Calculated properties

| Compound | Space group | Functional | Result |
|---|---|---|---|
| Np2SnF11 | Ibam | r²SCAN+U | minimum Sn–F interatomic distance 2.09 Å; minimum Np–F interatomic distance 2.18 Å |
| VNi4Pt4 | P1, triclinic | DFT (r2SCAN) | minimum Ni–Pt interatomic distance 2.54 Å; minimum V–Pt interatomic distance 2.58 Å |
| Ca4YAu5 | P4/mmm, tetragonal | DFT (r2SCAN) | minimum Y–Au interatomic distance 3.04 Å; minimum Ca–Au interatomic distance 3.12 Å |
| Cs3CoI5 | Pnma, orthorhombic | r²SCAN+U+rVV10 | minimum Co–I interatomic distance 2.60 Å; minimum Cs–I interatomic distance 3.73 Å |
| Mg4InGa2 | R-3m, rhombohedral | DFT (r2SCAN) | minimum Mg–Ga interatomic distance 2.77 Å; minimum Mg–In interatomic distance 2.99 Å |
| Y3Rh2AuZn3 | P-62m, hexagonal | DFT (r2SCAN) | minimum Au–Zn interatomic distance 2.70 Å; minimum Rh–Zn interatomic distance 2.71 Å; minimum Y–Rh interatomic distance 2.91 Å |
| Zr2Ni3Al9 | C2/c, monoclinic | DFT (r2SCAN) | minimum Ni–Al interatomic distance 2.40 Å; minimum Zr–Al interatomic distance 2.87 Å |
| Pd6Ag2Ge | P-62m, hexagonal | DFT (r2SCAN) | minimum Pd–Ge interatomic distance 2.51 Å; minimum Pd–Ag interatomic distance 2.76 Å |